Simulation summary

La5Ir2O12 in C2/m, Sn substituting for Ir, 1 out of 4 by r2SCAN+rVV10 (remark: doubtful: a missing or small moment may come from starting with too little spin, or none) => near-Fermi-level density of states (DOS, window half-width ≈ 0.4 eV) 0.311 states/eV per atom
Hf3Pt2Se10 in C2/m, 2D sheet, 1-layer by GAM => electron affinity χ 4.41 eV
Ti3Ni2Si4 in C2/m, (001) surface, 6.8 Å film by v2-sregTM => near-Fermi-level density of states (DOS, window half-width ≈ 0.2 eV) 0.737 states/eV per atom
ScAlN2 in Pm, Ga substituting for Al (site 3 of 4), 1 out of 8 by DFT-LDA (remark: doubtful: it includes the strain energy of another functional's geometry) => substitution energy 1.98 eV
PdNi3GeSi3 in Pm by r²SCAN => lattice parameter a 5.309 Å, b 3.377 Å, lattice constant c 5.801 Å
Pd3In in P63/mmc, (0001) surface, 15.9 Å film by r²SCAN => surface formation energy 1.31 J m⁻²
Ti5MnIr6 in Immm by PBEsol+DMFT => largest long-lived d-shell local moment in the paramagnetic state 2.139 Bohr magnetons, largest instantaneous d-electron local moment 2.789 Bohr magnetons
Ca6TaO8 in Fm-3m, Sb substituting for Ca, 16.7% Sb substitution by r²SCAN => near-Fermi-level density of states (DOS, window half-width ≈ 0.4 eV) 0.001 states/eV per atom